DFT results

OSc2 [P4/nmm, No. 129] | PBEsol | volume: 14.8 Å³ per atom
alpha-IrV, -0.5% uniaxial strain along [100] | r2SCAN (remark: without LO-TO splitting) | ω_max(Γ): 353 1/cm
InMgRhTi [F-43m, No. 216] | PBEsol (remark: doubtful) | total (electronic + ionic) dielectric constant: 42.6
Al3As2InP2 [Pmm2, No. 25] | r2SCAN | shear modulus (VRH average): 43.32 GPa | isotropic Young's modulus in the Voigt–Reuss–Hill (VRH) scheme: 109.7 GPa | Voigt-Reuss-Hill Poisson ratio ν_VRH: 0.266 | empirically estimated Vickers hardness: 6.541 GPa | longitudinal wave velocity of the polycrystalline aggregate: 6.062 km s⁻¹
As2PSc6Se3 [C2/m, No. 12] | PET-OMat-S (machine-learned potential) | volume: 20.2 Å³ per atom
AlIn2N4Sc [Cmmm, No. 65], at 1.5 GPa | PBEsol | min. optical phonon freq. at Γ (imag. as negative): 109.1 1/cm
B2Cr2In [Cmmm, No. 65], +4.5% uniaxial strain along [010], other dimensions held | HSE06 | DOS near EF (about ±0.2 eV): 0.514 states/eV per atom | energy relative to the unstrained structure: 16.05 meV/atom | stress along the uniaxial loading direction (positive for tension): 9.882 GPa
AlGaN2 [P4/nmm, No. 129] | r²SCAN+D3(BJ) | volume: 8.8 Å³ per atom
CaYZn [Cm, No. 8] | r²SCAN+SOC | DOS near EF (about ±0.4 eV): 0.840 states/eV per atom
Al2AsIn2Sb3 [Pmm2, No. 25], on the lattice of In2Ga2AsSb3 | PET-OMAD-S (machine-learned potential) | min. optical phonon freq. at Γ (imag. as negative): 40.45 1/cm
Ga2InN4Sc [P2/m, No. 10], +2% uniaxial strain along [001] | PBEsol | calculated Eg (direct): 0.875 eV
BaMoO6SrZn [F-43m, No. 216] | LDA | volume: 12.4 Å³ per atom